Formula  Case  Method  Remark  Interaction potential at an internuclear distance of 1.2 Å [eV]  Interaction potential at an internuclear distance of 1.3 Å [eV]  Interaction potential at an internuclear distance of 1.4 Å [eV]  Interaction potential at an internuclear distance of 1.5 Å [eV]  Interaction potential at an internuclear distance of 1.6 Å [eV]  Interaction potential at an internuclear distance of 1.8 Å [eV]
isolated neutral Si–Fe atom pair  lowest electronic state found, relative to the separate atoms  scalar-relativistic MP2  not checked against measurements; far from CCSD(T), as second order isn't enough  17.16  10.30  4.984  1.313  0.453  -2.619